LaPt3Sn [P4mm, tetragonal] / r2SCAN / imaginary part of the dielectric constant due to interband transitions at 0.5 eV 20 / imaginary part of the dielectric constant due to interband transitions at 0.75 eV 21 / imaginary part of the dielectric constant due to interband transitions at 1 eV 29 / imaginary part of the dielectric constant due to interband transitions at 1.25 eV 34 / imaginary part of the dielectric constant due to interband transitions at 1.5 eV 27 / imaginary part of the dielectric constant due to interband transitions at 2 eV 24
Zr2Al3Si2 [C2/m, monoclinic] / r2SCAN / imaginary part of the dielectric constant due to interband transitions at 0.5 eV 67 / imaginary part of the dielectric constant due to interband transitions at 0.75 eV 45 / imaginary part of the dielectric constant due to interband transitions at 1 eV 32 / imaginary part of the dielectric constant due to interband transitions at 1.25 eV 26 / imaginary part of the dielectric constant due to interband transitions at 1.5 eV 24 / imaginary part of the dielectric constant due to interband transitions at 2 eV 20
La3Zn4Ge2 [C2/m] / r2SCAN / imaginary part of the dielectric constant due to interband transitions at 0.5 eV 31 / imaginary part of the dielectric constant due to interband transitions at 0.75 eV 36 / imaginary part of the dielectric constant due to interband transitions at 1 eV 28 / imaginary part of the dielectric constant due to interband transitions at 1.25 eV 23 / imaginary part of the dielectric constant due to interband transitions at 1.5 eV 21 / imaginary part of the dielectric constant due to interband transitions at 2 eV 19
Ta4CoZn [P4/mcc] / r2SCAN / imaginary part of the dielectric constant due to interband transitions at 3 eV 16 / imaginary part of the dielectric constant due to interband transitions at 5 eV 13
LuAuIn [P-62m, hexagonal] / r2SCAN / imaginary part of the dielectric constant due to interband transitions at 0.5 eV 13 / imaginary part of the dielectric constant due to interband transitions at 0.75 eV 9.5 / imaginary part of the dielectric constant due to interband transitions at 1 eV 28 / imaginary part of the dielectric constant due to interband transitions at 1.25 eV 37 / imaginary part of the dielectric constant due to interband transitions at 1.5 eV 43 / imaginary part of the dielectric constant due to interband transitions at 2 eV 19
La2Pt3Cu [Fmmm, orthorhombic] / r2SCAN / imaginary part of the dielectric constant due to interband transitions at 0.5 eV 46 / imaginary part of the dielectric constant due to interband transitions at 0.75 eV 29 / imaginary part of the dielectric constant due to interband transitions at 1 eV 17 / imaginary part of the dielectric constant due to interband transitions at 1.25 eV 9.7 / imaginary part of the dielectric constant due to interband transitions at 1.5 eV 11 / imaginary part of the dielectric constant due to interband transitions at 2 eV 20
ordered YCu2In0.5Ga1.5 [P-4m2, tetragonal] / r2SCAN / imaginary part of the dielectric constant due to interband transitions at 0.5 eV 61 / imaginary part of the dielectric constant due to interband transitions at 0.75 eV 35 / imaginary part of the dielectric constant due to interband transitions at 1 eV 27 / imaginary part of the dielectric constant due to interband transitions at 1.25 eV 19 / imaginary part of the dielectric constant due to interband transitions at 1.5 eV 19 / imaginary part of the dielectric constant due to interband transitions at 2 eV 7.6
La3Pd3Te4 [I-43d] / r2SCAN+rVV10 / imaginary part of the dielectric constant due to interband transitions at 3 eV 12 / imaginary part of the dielectric constant due to interband transitions at 5 eV 11